Simulation summary

At the DFT-PBEsol level, K2NiF4-type Sr₂MoO₄ shows a shear modulus μ of 74 GPa and an elastic modulus of 192 GPa.
At the r²SCAN+rVV10 level, RbCu₂I₃ [Cmcm] shows a total magnetic moment per atom of 0.00 μB per atom.
At the hybrid DFT (HSE06) level, KPbP [P6₃mc] shows a calculated bandgap energy of 0.93 eV.
At the RPBE level, Dy₁₁S₁₆ (110) [P2₁2₁2] shows a RPBE adsorption energy of H of -0.88 eV.